First-principles data

amorphous In-Zn mixed oxide with a molar In-to-Zn ratio of 1:3, O atom (bonded to 2 In and 2 Zn at 1.93 to 2.24 Å), pristine, quenched model 3; HSE06 on r2SCAN geometries (remark: such values missed their lab check; a learned potential made the glass); quadrupole coupling C_Q of ¹⁷O 1.68 MHz